Within GGA-PBEsol, Ag$_2$RhZr [I4/mmm, No. 139] is found to have a lowest optical phonon at the zone centre (negative if imaginary) of 117.9 cm⁻¹.

A thin (100)-oriented layer of CdK$_2$SiTe$_4$ (thickness: approx. 13 Å, indexing: ordered cell, substitution: Se for outermost Te) was studied in GGA-PBEsol, where its electron affinity equals 3.71 eV.

La2FeAlO6 [I4/m] was studied in r2SCAN meta-GGA (remark: not the ground state), where its calculated widest gap near the Fermi level equals 1.522 eV and its calculated gap between filled and empty levels equals 1.522 eV.

Within rev-vdW-DF2, an In$_{\mathrm{Sb}}$ center in Pt$_2$PdSb$_2$ [R$\bar{3}$m, No. 166] (1 out of 14) (remark: doubtful: it includes the strain energy of another functional's geometry) is found to have a substitution energy of 0.04 eV.

Within r²SCAN+rVV10, Ni$_2$PtTe$_3$Se$_2$S [P1, No. 1] is found to have a mean distance from S to its 3 nearest neighbours of 2.374 Å.

Within HSE06 hybrid DFT, a Br$_{\mathrm{Li}}$ center (site 2 of 2) in Föppl-structure dilithium peroxide (1 out of 16) (remark: doubtful: it includes the strain energy of another functional's geometry) is found to have a substitution energy of 6.17 eV.

The (0 0 1) surface plane of RuSeTe [P2$_1$3, No. 198] (9.2 Å thick film) was studied in r2SCAN meta-GGA, where its ionization potential equals 4.96 eV.

Ti substituting for Zr in Zr2C [P-3m1] (5.56% Ti) was studied in HSE06 hybrid DFT, where its density of states within about 0.4 eV of the Fermi level equals 0.525 states/eV per atom.